DFT results

Task: estimate the PBEsol result for the band of the symmetric C-H stretch of CH3 bonded to O (3 modes per cell) at the reacting site before the step O-Hf(OMe)3* + H2O → O-Hf(OH)(OMe)2* + MeOH (earlier: Hf(OMe)4 monomer binds at O-H and loses OMe as MeOH) on hydroxylated α-cristobalite SiO2(101) (single silanols, 4.9 OH/nm²) (cell area 1.6 nm²) (remark: such values missed their lab check in r2SCAN+rVV10).
Answer: harmonic wavenumber (intensity-weighted mean) 2914 cm-1